DFT results

Calculations on barium calcium arsenide (Ba2CaAs2) [Ibam] with GLLB-SC yield a theoretical smallest direct gap of 1.657 eV.
Calculations on SbOBr [P4/nmm] (+3% (001) biaxial strain) with HSE12 yield a theoretical smallest direct gap of 2.937 eV and a direction-averaged hole mass mh (harmonic mean) of 0.741 mₑ.
Calculations on tetragonal SrWO4 (ε_[110] = -1.5%, uniaxial) with hybrid DFT (HSE06) yield a theoretical smallest direct gap of 6.066 eV, a strain energy of 1.206 meV/atom and a uniaxial stress (+ tensile, − compressive) of -1.586 GPa.
With evGW0@PBEsol, we obtain for HfSn4S7Se3 [P3m1] a theoretical smallest direct gap of 2.044 eV.
Calculations on Sc4AsP3S8Se8 [C2] with hybrid DFT (HSE06) yield a theoretical smallest direct gap of 1.777 eV and a direction-averaged hole mass mh (harmonic mean) of 1.320 mₑ.
With vdW-DF2, we obtain for C22H12Se4 [P-1] a theoretical smallest direct gap of 1.602 eV.
Calculations on CaMg3Ti4N8 [P1] with hybrid DFT (HSE06) yield a theoretical smallest direct gap of 3.779 eV.
With DD-RSH-CAM, we obtain for Cs2NaInBr6 [Fm-3m] a theoretical smallest direct gap of 4.524 eV.
With N12-SX, we obtain for C5FeO5 [C2/c] (6 GPa) a theoretical smallest direct gap of 4.710 eV.
Calculations on CdTiTeO6 [P-31c] with OFR2 yield a theoretical smallest direct gap of 2.662 eV.
Calculations on Cs6OSe2 [P-3m1] with RS-DDH yield a theoretical smallest direct gap of 3.393 eV.
Calculations on MgAs2O6 [P-31m] with hybrid DFT (HSE06) yield a theoretical smallest direct gap of 5.503 eV, a modulus of rigidity (Hill average) of 90.65 GPa, an E_VRH of 227.7 GPa, an elastic stiffness constant C11 of 396.0 GPa, an elastic stiffness constant C12 of 150.3 GPa and an elastic stiffness constant C13 of 56.60 GPa.